{"formula": "amorphous 4:1:1 indium-gallium-zinc oxide", "case": "O atom (of a hydroxyl; neighbours In at 2.19 Å (which has 6 O), In at 2.20 Å (6 O); H at 0.983 Å; 0.98 Å from the defect) at interstitial H (charge +1; as a hydroxyl; nearest metals In at 2.4 Å, In at 2.8 Å, In at 2.8 Å, In at 2.9 Å and Ga at 3.0 Å), 1 eV smearing, energy calibration from the experimental ZnO peak position", "xc": "LAK with a full core hole on r2SCAN geometries", "remark": "such values missed their lab check; a learned potential made the glass", "onset of the O K-edge absorption (where the cross-section reaches 0.25 Mb) [eV]": 532.93, "centroid of the O K-edge absorption (over 528 to 548 eV) [eV]": 539.08, "peak energy of the O K-edge absorption (1st of 2 peaks) [eV]": 536.0, "peak energy of the O K-edge absorption (2nd of 2 peaks) [eV]": 539.0}
{"formula": "amorphous InGaZnO4", "case": "O atom (neighbours In at 2.05 Å (which has 5 O), In at 2.06 Å (5 O), In at 2.19 Å (6 O)), defect-free quenched configuration #4, spectral broadening 1 eV, measured ZnO peak used as the energy calibration standard", "xc": "LAK with a full core hole on r2SCAN geometries", "remark": "such values missed their lab check; a learned potential made the glass", "onset of the O K-edge absorption (where the cross-section reaches 0.25 Mb) [eV]": 531.05, "centroid of the O K-edge absorption (over 528 to 548 eV) [eV]": 538.22, "peak energy of the O K-edge absorption (1st of 4 peaks) [eV]": 533.3, "peak energy of the O K-edge absorption (2nd of 4 peaks) [eV]": 537.5, "peak energy of the O K-edge absorption (3rd of 4 peaks) [eV]": 539.4, "peak energy of the O K-edge absorption (4th of 4 peaks) [eV]": 544.5}
{"formula": "amorphous 1:3:2 indium-gallium-zinc oxide", "case": "O atom (neighbours Ga at 1.93 Å (which has 4 O), Ga at 1.96 Å (3 O), Ga at 2.01 Å (4 O), In at 2.41 Å (5 O); 2.36 Å from the defect) at an O vacancy (charge 0; the missing O was bonded to 3 Ga; nearest metals Ga at 1.4 Å, Ga at 1.7 Å, Ga at 2.1 Å, Ga at 3.5 Å and Ga at 3.5 Å), 1 eV smearing, energy calibration from the experimental ZnO peak position", "xc": "r2SCAN with half a core hole", "remark": "such values missed their lab check; a learned potential made the glass", "onset of the O K-edge absorption (where the cross-section reaches 0.25 Mb) [eV]": 532.56, "centroid of the O K-edge absorption (over 528 to 548 eV) [eV]": 538.70, "peak energy of the O K-edge absorption (1st of 4 peaks) [eV]": 534.0, "peak energy of the O K-edge absorption (2nd of 4 peaks) [eV]": 536.2, "peak energy of the O K-edge absorption (3rd of 4 peaks) [eV]": 538.6, "peak energy of the O K-edge absorption (4th of 4 peaks) [eV]": 547.3}
{"formula": "amorphous 2:1:1 indium-gallium-zinc oxide", "case": "O atom (neighbours Zn at 1.99 Å (which has 4 O), In at 2.08 Å (5 O), In at 2.08 Å (5 O); 2.75 Å from the defect) at an O vacancy (charge 0; the missing O was bonded to 1 In and 2 Ga; nearest metals Ga at 1.6 Å, Ga at 1.6 Å, In at 2.1 Å, Zn at 3.2 Å and In at 3.2 Å), 1 eV smearing, energy calibration from the experimental ZnO peak position", "xc": "LAK with a full core hole on r2SCAN geometries", "remark": "such values missed their lab check; a learned potential made the glass", "onset of the O K-edge absorption (where the cross-section reaches 0.25 Mb) [eV]": 530.94, "centroid of the O K-edge absorption (over 528 to 548 eV) [eV]": 537.81, "peak energy of the O K-edge absorption (1st of 3 peaks) [eV]": 531.9, "peak energy of the O K-edge absorption (2nd of 3 peaks) [eV]": 535.0, "peak energy of the O K-edge absorption (3rd of 3 peaks) [eV]": 537.4}
{"formula": "amorphous In-Ga-Zn oxide (In:Ga:Zn = 10:1:1)", "case": "O atom (neighbours Ga at 1.92 Å (which has 5 O), In at 2.12 Å (5 O), In at 2.22 Å (5 O), In at 2.43 Å (6 O)), defect-free, quenched sample 2, 1 eV broadening, energy scale calibrated to ZnO's measured peak", "xc": "r2SCAN with half a core hole", "remark": "such values missed their lab check; a learned potential made the glass", "onset of the O K-edge absorption (where the cross-section reaches 0.25 Mb) [eV]": 531.85, "centroid of the O K-edge absorption (over 528 to 548 eV) [eV]": 538.36, "peak energy of the O K-edge absorption (1st of 2 peaks) [eV]": 535.4, "peak energy of the O K-edge absorption (2nd of 2 peaks) [eV]": 538.2}
{"formula": "In-Zn-O in the amorphous phase (In:Zn at. ratio 1:3)", "case": "O atom (neighbours Zn at 1.92 Å (which has 4 O), Zn at 2.01 Å (4 O), Zn at 2.04 Å (4 O), In at 2.09 Å (6 O)), defect-free quenched configuration #3, spectral broadening 1 eV, measured ZnO peak used as the energy calibration standard", "xc": "r2SCAN with half a core hole", "remark": "such values missed their lab check; a learned potential made the glass", "onset of the O K-edge absorption (where the cross-section reaches 0.25 Mb) [eV]": 531.74, "centroid of the O K-edge absorption (over 528 to 548 eV) [eV]": 538.94, "peak energy of the O K-edge absorption (1st of 4 peaks) [eV]": 534.0, "peak energy of the O K-edge absorption (2nd of 4 peaks) [eV]": 535.9, "peak energy of the O K-edge absorption (3rd of 4 peaks) [eV]": 538.6, "peak energy of the O K-edge absorption (4th of 4 peaks) [eV]": 542.2}
{"formula": "amorphous 4:2:3 indium-gallium-zinc oxide", "case": "O atom (neighbours In at 2.12 Å (which has 6 O), In at 2.14 Å (5 O), In at 2.20 Å (6 O), Zn at 2.26 Å (5 O)), defect-free quenched configuration #4, spectral broadening 1 eV, measured ZnO peak used as the energy calibration standard", "xc": "LAK with a full core hole on r2SCAN geometries", "remark": "such values missed their lab check; a learned potential made the glass", "onset of the O K-edge absorption (where the cross-section reaches 0.25 Mb) [eV]": 531.49, "centroid of the O K-edge absorption (over 528 to 548 eV) [eV]": 538.14, "peak energy of the O K-edge absorption (1st of 2 peaks) [eV]": 533.4, "peak energy of the O K-edge absorption (2nd of 2 peaks) [eV]": 538.9}
{"formula": "amorphous In-Ga-Zn oxide (In:Ga:Zn = 5:1:6)", "case": "O atom (neighbours In at 2.09 Å (which has 4 O), In at 2.15 Å (5 O), In at 2.21 Å (5 O), In at 2.44 Å (6 O); 1.77 Å from the defect) at an O vacancy (charge +2; the missing O was bonded to 4 In; nearest metals In at 1.7 Å, In at 2.1 Å, In at 2.3 Å, In at 2.5 Å and Zn at 3.2 Å), 1 eV broadening, energy scale calibrated to ZnO's measured peak", "xc": "r2SCAN with a full core hole", "remark": "such values missed their lab check; a learned potential made the glass; includes a lasting rearrangement of the glass", "onset of the O K-edge absorption (where the cross-section reaches 0.25 Mb) [eV]": 531.22, "centroid of the O K-edge absorption (over 528 to 548 eV) [eV]": 538.28, "peak energy of the O K-edge absorption (1st of 5 peaks) [eV]": 532.8, "peak energy of the O K-edge absorption (2nd of 5 peaks) [eV]": 535.7, "peak energy of the O K-edge absorption (3rd of 5 peaks) [eV]": 537.6, "peak energy of the O K-edge absorption (4th of 5 peaks) [eV]": 539.7}
{"formula": "amorphous Ga2O3", "case": "O atom (neighbours Ga at 1.90 Å (which has 5 O), Ga at 1.93 Å (5 O), Ga at 2.00 Å (5 O)), defect-free quenched configuration #1, spectral broadening 1 eV, measured ZnO peak used as the energy calibration standard", "xc": "r2SCAN with half a core hole", "remark": "such values missed their lab check; a learned potential made the glass", "onset of the O K-edge absorption (where the cross-section reaches 0.25 Mb) [eV]": 532.65, "centroid of the O K-edge absorption (over 528 to 548 eV) [eV]": 539.11, "peak energy of the O K-edge absorption (1st of 4 peaks) [eV]": 534.7, "peak energy of the O K-edge absorption (2nd of 4 peaks) [eV]": 538.6, "peak energy of the O K-edge absorption (3rd of 4 peaks) [eV]": 542.1, "peak energy of the O K-edge absorption (4th of 4 peaks) [eV]": 546.9}
{"formula": "amorphous In-Ga-Zn oxide (In:Ga:Zn = 1:1:2)", "case": "O atom (neighbours Ga at 1.80 Å (which has 4 O), Zn at 1.87 Å (4 O), In at 2.14 Å (6 O)), defect-free, quenched sample 4, 1 eV broadening, energy scale calibrated to ZnO's measured peak", "xc": "r2SCAN with half a core hole", "remark": "such values missed their lab check; a learned potential made the glass", "onset of the O K-edge absorption (where the cross-section reaches 0.25 Mb) [eV]": 532.35, "centroid of the O K-edge absorption (over 528 to 548 eV) [eV]": 538.93, "peak energy of the O K-edge absorption (1st of 3 peaks) [eV]": 535.2, "peak energy of the O K-edge absorption (2nd of 3 peaks) [eV]": 539.5, "peak energy of the O K-edge absorption (3rd of 3 peaks) [eV]": 543.0}
{"formula": "amorphous In-Zn oxide (In:Zn = 1:1)", "case": "O atom (of a hydroxyl; neighbours In at 2.09 Å (which has 5 O), Zn at 2.21 Å (5 O), In at 2.24 Å (6 O); H at 1.005 Å; 1.0 Å from the defect) at interstitial H (charge +1; as a hydroxyl; nearest metals In at 2.5 Å, In at 2.7 Å, In at 2.7 Å, Zn at 2.8 Å and Zn at 2.9 Å), 1 eV broadening, energy scale calibrated to ZnO's measured peak", "xc": "r2SCAN with a full core hole", "remark": "such values missed their lab check; a learned potential made the glass; includes a lasting rearrangement of the glass", "onset of the O K-edge absorption (where the cross-section reaches 0.25 Mb) [eV]": 533.12, "centroid of the O K-edge absorption (over 528 to 548 eV) [eV]": 539.29, "peak energy of the O K-edge absorption (the only peak) [eV]": 538.6}
{"formula": "amorphous In-Ga-Zn oxide (In:Ga:Zn = 1:2:1)", "case": "O atom (neighbours Ga at 2.00 Å (which has 5 O), Zn at 2.09 Å (4 O), Ga at 2.10 Å (5 O), In at 2.10 Å (5 O)), defect-free, quenched sample 1, 1 eV broadening, energy scale calibrated to ZnO's measured peak", "xc": "r2SCAN with half a core hole", "remark": "such values missed their lab check; a learned potential made the glass", "onset of the O K-edge absorption (where the cross-section reaches 0.25 Mb) [eV]": 531.64, "centroid of the O K-edge absorption (over 528 to 548 eV) [eV]": 538.92, "peak energy of the O K-edge absorption (1st of 2 peaks) [eV]": 534.2, "peak energy of the O K-edge absorption (2nd of 2 peaks) [eV]": 540.9}
{"formula": "amorphous In-Ga-Zn oxide (In:Ga:Zn = 3:1:2)", "case": "O atom (of a hydroxyl; neighbours Zn at 2.07 Å (which has 4 O), In at 2.12 Å (5 O); H at 0.981 Å; 0.98 Å from the defect) at interstitial H (charge +1; as a hydroxyl; nearest metals Zn at 2.4 Å, In at 2.7 Å, In at 2.7 Å, In at 2.7 Å and Ga at 3.4 Å), 1 eV broadening, energy scale calibrated to ZnO's measured peak", "xc": "LAK with a full core hole on r2SCAN geometries", "remark": "such values missed their lab check; a learned potential made the glass", "onset of the O K-edge absorption (where the cross-section reaches 0.25 Mb) [eV]": 533.09, "centroid of the O K-edge absorption (over 528 to 548 eV) [eV]": 539.22, "peak energy of the O K-edge absorption (1st of 3 peaks) [eV]": 535.2, "peak energy of the O K-edge absorption (2nd of 3 peaks) [eV]": 538.3, "peak energy of the O K-edge absorption (3rd of 3 peaks) [eV]": 541.5}
{"formula": "amorphous 5:1:3 indium-gallium-zinc oxide", "case": "O atom (neighbours Zn at 1.98 Å (which has 6 O), In at 2.07 Å (6 O), In at 2.11 Å (6 O)), defect-free quenched configuration #1, spectral broadening 1 eV, measured ZnO peak used as the energy calibration standard", "xc": "r2SCAN with a full core hole", "remark": "such values missed their lab check; a learned potential made the glass", "onset of the O K-edge absorption (where the cross-section reaches 0.25 Mb) [eV]": 531.17, "centroid of the O K-edge absorption (over 528 to 548 eV) [eV]": 538.19, "peak energy of the O K-edge absorption (1st of 4 peaks) [eV]": 532.9, "peak energy of the O K-edge absorption (2nd of 4 peaks) [eV]": 536.1, "peak energy of the O K-edge absorption (3rd of 4 peaks) [eV]": 537.9, "peak energy of the O K-edge absorption (4th of 4 peaks) [eV]": 541.6}
{"formula": "In-Ga-O in the amorphous phase (In:Ga at. ratio 3:1)", "case": "O atom (of a hydroxyl; neighbours In at 2.23 Å (which has 6 O), In at 2.25 Å (6 O), In at 2.36 Å (6 O); H at 0.989 Å; 0.99 Å from the defect) at interstitial H (charge +1; as a hydroxyl; nearest metals In at 2.6 Å, In at 2.7 Å, In at 2.8 Å, In at 2.9 Å and In at 3.0 Å), 1 eV smearing, energy calibration from the experimental ZnO peak position", "xc": "LAK with a full core hole on r2SCAN geometries", "remark": "such values missed their lab check; a learned potential made the glass; includes a lasting rearrangement of the glass", "onset of the O K-edge absorption (where the cross-section reaches 0.25 Mb) [eV]": 533.16, "centroid of the O K-edge absorption (over 528 to 548 eV) [eV]": 539.34, "peak energy of the O K-edge absorption (the only peak) [eV]": 538.9}
{"formula": "amorphous In-Ga-Zn oxide (In:Ga:Zn = 2:1:2)", "case": "O atom (neighbours Zn at 1.93 Å (which has 4 O), Zn at 1.98 Å (4 O), Zn at 2.00 Å (4 O), In at 2.11 Å (5 O); 2.29 Å from the defect) at an O vacancy (charge +2; the missing O was bonded to 1 Ga and 3 Zn; nearest metals Ga at 1.8 Å, Zn at 2.0 Å, Zn at 2.2 Å, Zn at 2.7 Å and In at 3.6 Å), 1 eV broadening, energy scale calibrated to ZnO's measured peak", "xc": "r2SCAN with a full core hole", "remark": "such values missed their lab check; a learned potential made the glass", "onset of the O K-edge absorption (where the cross-section reaches 0.25 Mb) [eV]": 532.01, "centroid of the O K-edge absorption (over 528 to 548 eV) [eV]": 538.38, "peak energy of the O K-edge absorption (1st of 2 peaks) [eV]": 533.9, "peak energy of the O K-edge absorption (2nd of 2 peaks) [eV]": 537.1}